DFT results

crystal  symmetry  system  functional  remark  surface energy γ [J/m²]
La2YNi  Pnma  (001) surface, film thickness 9.4 Å  HSE06 hybrid DFT  doubtful: it includes the strain energy of another functional's geometry  0.91
rubidium polyphosphate (RbPO3)  P21/c  (100) surface, film thickness 11.9 Å  DFT (PBEsol)  -  0.25
Rb2AgRhCl6  P-3m1  (11-20) surface, film thickness 10.4 Å  r2SCAN meta-GGA  -  0.18
BaSrZnP2  Cmc21  (110) surface, film thickness 8.2 Å  vdW-DF3-opt2  doubtful: it includes the strain energy of another functional's geometry  0.93
Ag5Al  P-62m  (10-10) surface, film thickness 12.8 Å  HSE06 hybrid DFT  doubtful: it includes the strain energy of another functional's geometry  0.90
CuAsO4  I41md  (110) surface, 9.0 Å film  SevenNet-l3i5+D3(BJ) (machine-learned potential)  -  0.72
CaMg5Cu2  Immm  (010) surface, film thickness 12.3 Å  r2SCAN meta-GGA  -  0.83
V2Co2Au  P4/mbm  (100) surface, film thickness 13.6 Å  MACE-MPA-0 (machine-learned potential)  -  2.18
PdAu2Sn4  C2/m  (010) surface, film thickness 8.3 Å  r2SCAN meta-GGA  -  0.83
CaPdBi  F-43m  (110) surface, film thickness 7.1 Å  DFT (PBEsol)  -  0.80
AgCu3In  P-1  (001) surface, film thickness 12.1 Å  r2SCAN meta-GGA  doubtful: it includes the strain energy of another functional's geometry  1.01
Sr2Pd2Al  Fdd2  (100) surface, film thickness 7.7 Å  PET-OMAD-S (machine-learned potential)  -  0.85
Ti3Mo3Al2  R32  (10-10) surface, film thickness 8.1 Å  HISS  doubtful: it includes the strain energy of another functional's geometry  2.45
Y3C  Immm  (010) surface, film thickness 5.0 Å  r2SCAN meta-GGA  -  0.86
BaUTe4  C2/m  (100) surface, film thickness 6.1 Å  DFT (PBEsol)  -  0.43
ScTiIr  P-62m  (10-10) surface, 15.0 Å film  HSE06 hybrid DFT  doubtful: it includes the strain energy of another functional's geometry  2.11